DFT results

hybrid DFT (HSE06) predicts that the Si₂N dangling-bond center near the Si(001)–Si$_{3}$N$_{4}$ interface after F addition (4.1 Å into the amorphous Si3N4 from interface 2) (remark: one site in one model; the site was built around H, so may be tight; a lower structure may be missing; not checked against measurements) has an E$_{B}$ for F relative to F_i 4.5 Å into a-Si$_{3}$N$_{4}$ (E$_{F}$ at Si VBM, E$_{B}$ > 0 bound) of -1.23 eV, a F passivation (binding) energy vs. interstitial F at 4.5 Å depth in amorphous Si$_{3}$N$_{4}$, E$_{F}$ − E$_{V}$ = E$_{g}$/2 in Si, positive if bound of -2.35 eV and an E$_{b}$ (>0 bound) vs. interstitial F at 4.5 Å in a-Si$_{3}$N$_{4}$, E$_{F}$ = E$_{CBM}$(Si) of -3.48 eV.